DFT results

La2AuGaSe5 (lanthanum gold gallium selenide) in Cmc2_1, no. 36 | r2SCAN+rVV10 | energy separation between the two highest valence bands: 0.00 eV
SrTh(CN2)3 in R3, no. 146 | r²SCAN | energy separation between the two highest valence bands: 0.20 eV
Cs2B12Cl12 in R-3, no. 148 | r²SCAN | energy separation between the two highest valence bands: 0.03 eV
PbNbF7 (lead niobium fluoride) in P2_1/m, no. 11 | r²SCAN | energy separation between the two highest valence bands: 0.03 eV